BaSn2O4H2 (P21/m), (100) surface plane, outermost layer O, subsurface H by r²SCAN+rVV10 -> surface formation energy 0.4 J m-2
Co2NbB (P21/c), (001) surface plane, outermost layer Nb, subsurface B by r²SCAN -> surface formation energy 3.5 J m-2
BaSr2Ca (Fm-3m), (111) surface, ending in half a plane of Ba over Sr by r²SCAN -> surface formation energy 0.5 J m-2
ZnHo2S4 (Pnma), (110) surface plane, outermost layer 2 S, subsurface ZnS2 by r²SCAN -> surface formation energy 0.8 J m-2
ordered Mg0.25Hg0.75S (P-43m), (110) surface plane, outermost layer half a layer of Hg2S2, subsurface MgHgS2 by r²SCAN+rVV10 -> surface formation energy 0.5 J m-2
UPb2CaO6 (P21/c), (001) surface plane, outermost layer PbO, subsurface O by r²SCAN -> surface formation energy 0.6 J m-2
Pt7Ni2 (P-31m), (0001) surface plane, outermost layer 3 Pt, subsurface Ni2Pt by r²SCAN -> surface formation energy 1.3 J m-2
Sc6CP2Se3 (C2/m), (100) surface plane, outermost layer ScPSe, subsurface Sc by r²SCAN -> surface formation energy 0.6 J m-2